Simulation summary

Task: estimate the binary-encounter-Bethe (BEB) theory on G0W0 levels//ωB97X-D3(BJ) result for gaseous Ir(OMe)3 (name: trimethoxoiridium) (remark: not checked against measurements).
Answer: electron-impact ionization rate coefficient (Maxwellian electrons, kT = 2 eV) 9.7e-16 m³/s, electron-impact ionization rate coefficient (Maxwellian electrons, kT = 3 eV) 6.1e-15 m³/s, electron-impact ionization rate coefficient (Maxwellian electrons, kT = 5 eV) 3.3e-14 m³/s and electron-impact ionization rate coefficient (Maxwellian electrons, kT = 10 eV) 1.6e-13 m³/s

Task: estimate the r2SCAN on r2SCAN+rVV10 geometries result for a surface Ga atom (bonded to 4 O; 4.7 Å below the adsorbate-free surface's top heavy atom) beside the adsorbed product of the step O-Sn(OMe)3* + H2O → O-Sn(OH)(OMe)2* + MeOH (earlier: Sn(OMe)4 monomer binds at O-H and loses OMe as MeOH) on amorphous InGaZnO4 surface at a coverage of 6.9 OH per nm² (adsorbate coverage of 0.86 per nm²) (remark: one small patch, and a learned potential made the glass; the surface is metastable, as it has a lower form; the product may have lower forms).
Answer: Bader charge of Ga (ground state) 1.92 e and Bader charge of Ga (with the core hole, counting its charge) 2.29 e